{"compound": "IrO2", "space_group": "P42/mnm", "system": "one F atom captured by the Ir monovacancy, F environment: 2 Ir + 1 O, off-lattice host O", "method": "r2SCAN", "d_min(F-Ir) [Å]": 2.05, "d_min(F-O) [Å]": 2.46, "off-center displacement of F from the vacancy at the nearest ideal O site [Å]": 0.03, "off-centre distance of F from the nearest Ir vacancy site [Å]": 1.9}
{"compound": "fluorine at a Σ5 coincidence-site-lattice symmetric tilt boundary in fcc Ir, (210) plane and [001] tilt axis", "system": "taking the place of iridium atoms, 3.03 solute atoms per square nanometre", "method": "r2SCAN", "remark": "the solute changed the boundary's structure", "closest F-Ir approach [Å]": 2.03, "Bader partial charge on the F solute [e]": -0.66, "dilation normal to the GB plane relative to the clean GB [Å]": -0.15}